Calculated properties

Zr2ZnAl3 in P6_3/mmc was studied in PBEsol, where its resistivity ρ at 300 K equals 30.4 uOhm cm.
r-boron monosulfide was studied in PBEsol on HSE06 bands + SOC (remark: doubtful), where its 300 K hole mobility along the crystallographic c axis equals 321.6 cm2/V·s.
BaMgTe2 in P4/mmm was studied in PBEsol, where its highest zone-center phonon frequency of the computed cell equals 151.5 cm⁻¹.
MgInZr8Au2 in I4/mmm was studied in HSE06, where its calculated bandgap equals 0.00 eV.
Within TASK, marcasite FeS2 in Pnnm (at 4 GPa) is found to have a calculated minimum direct band gap of 1.655 eV.
Ti4PtCu in Cmmm was studied in r2SCAN+SOC, where its volume per atom equals 15.6 Å3/atom.
In the lab, Mn3Ga (D0_22, I4/mmm) shows an ordered moment of 3.29 μB (for Mn, 2b site, total magnitude, tilted 21 deg from c-axis, neutron diffraction). D03 Mn3Ga in Fm-3m was studied in r²SCAN (remark: not the ground state; doubtful), where its near-Fermi-level density of states (DOS, window half-width ≈ 0.2 eV) equals 0.569 states/eV per atom, its spin polarisation near the Fermi level equals 26.41 % and its largest atomic spin magnetic moment equals 3.427 μ_B.
Within r2SCAN+D3(BJ), LiHgCl3 in C2/m is found to have a mean distance between the Cl site and its first-shell neighbors of 2.511 angstrom.